{"formula": "Fe4Li5O8", "sg": "No. 1", "xc": "r²SCAN", "calculated band gap [eV]": 1.12}
{"formula": "double perovskite LiNd2O6Os", "xc": "r²SCAN", "remark": "4f levels left out", "calculated band gap [eV]": 1.21}